B4Co3Ni [Pm] | r2SCAN | first-neighbor distance r(B–B): 1.80 angstrom | minimum Co–B interatomic distance: 2.07 angstrom | minimum Ni–B interatomic distance: 2.07 angstrom
BCNd [P2_12_12_1] | r2SCAN | minimum B–C interatomic distance: 1.46 angstrom | minimum Nd–C interatomic distance: 2.54 angstrom
FeGe2RhY [I-4m2] | r2SCAN | minimum Fe–Ge interatomic distance: 2.45 angstrom | minimum Rh–Ge interatomic distance: 2.45 angstrom | minimum Y–Ge interatomic distance: 3.13 angstrom
O8P2RaSr2 [R-3m] | r2SCAN | minimum P–O interatomic distance: 1.54 angstrom | minimum Sr–O interatomic distance: 2.64 angstrom | minimum Ra–O interatomic distance: 2.75 angstrom
AuBaSnZn2 [I4mm] | r2SCAN | minimum Au–Zn interatomic distance: 2.65 angstrom | minimum Zn–Sn interatomic distance: 2.76 angstrom | minimum Ba–Sn interatomic distance: 3.56 angstrom
Br5Cs2MgRb [Immm] | r2SCAN+rVV10 | minimum Mg–Br interatomic distance: 2.61 angstrom | minimum Cs–Br interatomic distance: 3.51 angstrom | minimum Rb–Br interatomic distance: 3.77 angstrom
Ce2MgNa3S6 [C2/m] | r2SCAN | minimum Mg–S interatomic distance: 2.70 angstrom | minimum Ce–S interatomic distance: 2.77 angstrom | minimum Na–S interatomic distance: 2.90 angstrom
CaTeO3·H2O [P2_1/c] | r2SCAN+rVV10 | minimum H–O interatomic distance: 0.99 angstrom | minimum Te–O interatomic distance: 1.87 angstrom | minimum Ca–O interatomic distance: 2.32 angstrom
IIrTe [P2_1/m] | r2SCAN+rVV10 | minimum Ir–Te interatomic distance: 2.61 angstrom | minimum Ir–I interatomic distance: 2.76 angstrom
BaCaSn3 [Cmce] | r2SCAN | first-neighbor distance r(Sn–Sn): 2.90 angstrom | minimum Ca–Sn interatomic distance: 3.18 angstrom | minimum Ba–Sn interatomic distance: 3.54 angstrom
I6InSnTi [C2] | r2SCAN+U+rVV10 | minimum Ti–I interatomic distance: 2.83 angstrom | minimum Sn–I interatomic distance: 3.12 angstrom | minimum In–I interatomic distance: 3.36 angstrom
HN3 [Cc] | r2SCAN+rVV10 | minimum N–H interatomic distance: 1.03 angstrom | first-neighbor distance r(N–N): 1.13 angstrom
Ca12Cu6Al [Im-3] | r2SCAN | first-neighbor distance r(Cu–Cu): 2.37 angstrom | minimum Ca–Cu interatomic distance: 2.93 angstrom | minimum Ca–Al interatomic distance: 3.58 angstrom
FePd5Zn4 [P4/mmm] | r2SCAN | minimum Fe–Pd interatomic distance: 2.64 angstrom | minimum Pd–Zn interatomic distance: 2.64 angstrom
AgSnTe3Y [Cmcm] | r2SCAN+rVV10 | minimum Ag–Te interatomic distance: 2.77 angstrom | minimum Y–Te interatomic distance: 3.10 angstrom | minimum Sn–Te interatomic distance: 3.28 angstrom
I6K2SmTl [R3] | r2SCAN+rVV10 | minimum Sm–I interatomic distance: 3.07 angstrom | minimum Tl–I interatomic distance: 3.38 angstrom | minimum K–I interatomic distance: 3.45 angstrom
I5Li3Tl2 [C2/m] | r2SCAN+rVV10 | minimum Li–I interatomic distance: 2.71 angstrom | minimum Tl–I interatomic distance: 3.51 angstrom
BClEu2N2 [R-3m] | r2SCAN | minimum B–N interatomic distance: 1.34 angstrom | minimum Eu–N interatomic distance: 2.46 angstrom | minimum Eu–Cl interatomic distance: 3.10 angstrom
F4KSr [I4_1/amd] | r2SCAN | minimum Sr–F interatomic distance: 2.50 angstrom | minimum K–F interatomic distance: 2.68 angstrom
VCr4Ir5 [P4/mmm] | r2SCAN | minimum V–Ir interatomic distance: 2.63 angstrom | minimum Cr–Ir interatomic distance: 2.66 angstrom
Ru4AuGa5 [P4/mmm] | r2SCAN | minimum Ru–Ga interatomic distance: 2.51 angstrom | minimum Au–Ga interatomic distance: 2.78 angstrom
Ni6P4Y [P-6m2] | r2SCAN | minimum Ni–P interatomic distance: 2.23 angstrom | minimum Y–P interatomic distance: 2.80 angstrom
Ca2Rh4Ga3Ge [P-4m2] | r2SCAN | minimum Rh–Ga interatomic distance: 2.46 angstrom | minimum Rh–Ge interatomic distance: 2.46 angstrom | minimum Ca–Rh interatomic distance: 3.15 angstrom
BCsPuS4 [P-1] | r2SCAN | minimum B–S interatomic distance: 1.93 angstrom | minimum Pu–S interatomic distance: 2.65 angstrom | minimum Cs–S interatomic distance: 3.48 angstrom
GaIrS3 [P2_1/m] | r2SCAN+rVV10 | minimum Ga–S interatomic distance: 2.22 angstrom | minimum Ir–S interatomic distance: 2.35 angstrom
B2Cs2Ga2O7 [P2_1/c] | r2SCAN | minimum B–O interatomic distance: 1.37 angstrom | minimum Ga–O interatomic distance: 1.81 angstrom | minimum Cs–O interatomic distance: 2.91 angstrom
AcFTe [P-6m2] | r2SCAN+rVV10 | minimum Ac–F interatomic distance: 2.56 angstrom | minimum Ac–Te interatomic distance: 3.46 angstrom
Cs3PbNp3S8 [R-3m] | r2SCAN+rVV10 | minimum Np–S interatomic distance: 2.73 angstrom | minimum Pb–S interatomic distance: 2.94 angstrom | minimum Cs–S interatomic distance: 3.48 angstrom
In3SnSr3 [C2/m] | r2SCAN | first-neighbor distance r(In–In): 2.98 angstrom | minimum In–Sn interatomic distance: 2.99 angstrom | minimum Sr–In interatomic distance: 3.48 angstrom
CuIrRhSn [F-43m] | r2SCAN | minimum Ir–Cu interatomic distance: 2.67 angstrom | minimum Rh–Cu interatomic distance: 2.67 angstrom | minimum Rh–Sn interatomic distance: 2.67 angstrom
Au3ZrTe4 [P-43m] | r2SCAN+rVV10 | minimum Au–Te interatomic distance: 2.73 angstrom | minimum Zr–Te interatomic distance: 2.85 angstrom
As4Hf3Ni4 [I-42m] | r2SCAN | minimum Ni–As interatomic distance: 2.44 angstrom | minimum Hf–Ni interatomic distance: 2.48 angstrom